Compound; Space group; Method; DOS near E_F (about ±0.2 eV) [states/eV per atom]
Al6LaLuMn2; Fm-3m, No. 225; mBEEF; 0.324
CuZr2Sb3; P-4m2; LDA; 0.580